Simulation summary

We ran optB88-vdW on rev-vdW-DF2 geometries on an ordered monolayer of the alcohol C18H38O (R-OH → RO* + ½ H2, R = octadecyl) on unmodified rhodium (111) (areal density 5.36 nm⁻², 1-molecule supercell) (remark: not checked against measurements; noisy by about 0.05 eV) and found that its work function Φ of the uncoated substrate is 5.47 eV. We ran optB88-vdW on rev-vdW-DF2 geometries on an ordered monolayer of the carboxylic acid C7H5F9O2 (R-COOH → RCOO* + ½ H2, R = 1H,1H,2H,2H-perfluorohexyl) on unmodified silver (111) (areal density 2.78 nm⁻², 1-molecule supercell) (remark: not checked against measurements; noisy by about 0.05 eV) and found that its work function Φ of the uncoated substrate is 4.79 eV.